{"compound": "NO3Cl", "space_group": "P212121", "method": "HSE06+D3", "magnetic moment per atom [μ_B/atom]": 0.0}
{"compound": "cubic ZnIn2S4", "space_group": "Fd-3m", "method": "r2SCAN+rVV10", "magnetic moment per atom [μ_B/atom]": 0.0}
{"compound": "Tl3NiCl5", "space_group": "I4/mcm", "method": "DFT (PBE)", "magnetic moment per atom [μ_B/atom]": 0.0}
{"compound": "TlFeS2", "space_group": "C2/m", "method": "DFT (PBE)", "magnetic moment per atom [μ_B/atom]": 0.0}
{"compound": "ZrTi2Ru", "space_group": "P4/nmm", "method": "DFT (r2SCAN)", "magnetic moment per atom [μ_B/atom]": 0.0}
{"compound": "KCr2Cl5", "space_group": "P4/mmm", "method": "DFT (PBE)", "magnetic moment per atom [μ_B/atom]": 0.0}
{"compound": "Sr3Ir4Sn4", "space_group": "I-43m", "method": "DFT (r2SCAN)", "magnetic moment per atom [μ_B/atom]": 0.0}
{"compound": "Ge5P4", "space_group": "C2/m", "method": "DFT (r2SCAN)", "magnetic moment per atom [μ_B/atom]": 0.0}
{"compound": "EuO(OH)", "space_group": "R-3m", "method": "DFT (r2SCAN)", "magnetic moment per atom [μ_B/atom]": 1.5}
{"compound": "CsAl(CO3)2", "space_group": "R-3c", "method": "DFT (r2SCAN)", "magnetic moment per atom [μ_B/atom]": 0.0}
{"compound": "Gd2Pt2In", "space_group": "P4/mbm", "method": "DFT (r2SCAN)", "magnetic moment per atom [μ_B/atom]": 0.0}
{"compound": "LuGaI", "space_group": "P-3m1", "method": "r2SCAN+rVV10", "magnetic moment per atom [μ_B/atom]": 0.0}
{"compound": "Ba2NCl", "space_group": "R-3m", "method": "DFT (PBE)", "magnetic moment per atom [μ_B/atom]": 0.0}
{"compound": "NiFe2F6", "space_group": "P42/mnm", "method": "r2SCAN+U", "magnetic moment per atom [μ_B/atom]": 0.0}
{"compound": "TiKrCl3", "space_group": "P63/mmc", "method": "DFT (r2SCAN)", "magnetic moment per atom [μ_B/atom]": 0.0}
{"compound": "Mg2RuH6", "space_group": "Fm-3m", "method": "DFT (PBE)", "magnetic moment per atom [μ_B/atom]": 0.0}
{"compound": "CoICl", "space_group": "Pna21", "method": "r2SCAN+rVV10", "magnetic moment per atom [μ_B/atom]": 0.0}
{"compound": "CuGaTe2", "space_group": "Pna21", "method": "r2SCAN+rVV10", "magnetic moment per atom [μ_B/atom]": 0.0}
{"compound": "NiPdAs", "space_group": "P-62m", "method": "DFT (r2SCAN)", "magnetic moment per atom [μ_B/atom]": 0.0}
{"compound": "NaSrN", "space_group": "P4/nmm", "method": "DFT (r2SCAN)", "magnetic moment per atom [μ_B/atom]": 0.0}
{"compound": "CoPd12B6", "space_group": "R-3", "method": "DFT (r2SCAN)", "remark": "the magnetic order is undecided", "magnetic moment per atom [μ_B/atom]": 0.0}
{"compound": "Tl4TbTe5", "space_group": "C2/m", "method": "r2SCAN+rVV10", "remark": "4f moments left out", "magnetic moment per atom [μ_B/atom]": 0.0}
{"compound": "Na2TaNbO6", "space_group": "P21", "method": "DFT (r2SCAN)", "magnetic moment per atom [μ_B/atom]": 0.0}
{"compound": "vacancy-ordered double perovskite Cs2ZrBr6", "method": "r2SCAN+rVV10", "magnetic moment per atom [μ_B/atom]": 0.0}
{"compound": "CdMoF6", "space_group": "R-3", "method": "r2SCAN+U", "remark": "the magnetic order is undecided", "magnetic moment per atom [μ_B/atom]": 0.2}
{"compound": "BiBO3", "space_group": "R3", "method": "r2SCAN+rVV10", "magnetic moment per atom [μ_B/atom]": 0.0}
{"compound": "LaOS", "space_group": "Cmce", "method": "vdW-DF-cx", "magnetic moment per atom [μ_B/atom]": 0.0}
{"compound": "MnRhSi", "space_group": "Pnma", "method": "DFT (r2SCAN)", "magnetic moment per atom [μ_B/atom]": 1.3}
{"compound": "Mn3IrN", "space_group": "P63/mmc", "method": "DFT (r2SCAN)", "magnetic moment per atom [μ_B/atom]": 0.7}
{"compound": "elpasolite Cs2NaBiF6", "space_group": "Fm-3m", "method": "HSEsol", "magnetic moment per atom [μ_B/atom]": 0.0}
{"compound": "YThAsTe2", "space_group": "R3m", "method": "r2SCAN+rVV10", "magnetic moment per atom [μ_B/atom]": 0.0}
{"compound": "LiFe6PdN2", "space_group": "P42/mmc", "method": "DFT (r2SCAN)", "magnetic moment per atom [μ_B/atom]": 1.7}